Ta₅Rh (#123), (110) surface plane, 6.9 Å film / HSE06 / calculated band gap: 0.00 eV
HfVO₄ (#14), (001) surface plane, 14.6 Å film / HSE06 / calculated band gap: 1.05 eV